DFT results

RPBE//rev-vdW-DF2 predicts that the reaction CH2C* → CH2* + C* on Rh(100) (remark: not checked against measurements) has a reaction energy for separately adsorbed reactants and products of -0.04 eV.